First-principles data

* FeCo3Al2 (space group P4/mmm, no. 123): Meep, on r²SCAN wire-grid extinction ratio (ER) at λ = 365 nm 26.4 dB, wire grid polarizer transmission (365 nm) 66 %
* MgV4W5 (space group P4/mmm, no. 123): r²SCAN, from the Fermi surface directionally averaged Drude plasma energy 4.58 eV
* LuBiTe3 (space group R3m): phonons at Γ and the response to a field (r²SCAN+rVV10) low-frequency dielectric constant used as input to AMSET 31.2, effective PO phonon energy ħω_PO 14 meV
* HfTi3C4 (space group Pm-3m): r2SCAN ρ_calc 7.12 g/cc, E_hull (compound itself excluded from the hull) 54 meV/atom, cohesive energy (E_coh) 7.31 eV atom⁻¹, density of states at the Fermi energy 0.11 per eV per atom